polar o-phase (Pca21) Hf₀.₅Zr₀.₅O₂ (010) film with 6 layers of metal ions and vacuum on both sides, polar axis [001], Hf planes alternating with Zr planes, NH-for-O substitution at a coverage of 1 per 27 Å² on each surface; r²SCAN+rVV10 (remark: not checked against measurements); surface excess stress parallel to the cell edge of length 5.06 Å (positive values indicate tension) 2.80 N/m; transverse surface stress (90° to the 5.06 Å cell axis, tensile > 0) 3.83 N/m; magnitude of the surface stress fxy (x along the 5.06 Å cell edge) 0.03 N/m
polar o-phase (Pca21) ZrO₂ (100) film with 6 layers of metal ions and vacuum on both sides, polar along c, each face carrying 2 HF per 26 Å² surface cell; r²SCAN+rVV10 (remark: not checked against measurements); surface excess stress parallel to the cell edge of length 5.06 Å (positive values indicate tension) 0.07 N/m; transverse surface stress (90° to the 5.06 Å cell axis, tensile > 0) -1.66 N/m; magnitude of the surface stress fxy (x along the 5.06 Å cell edge) 0.56 N/m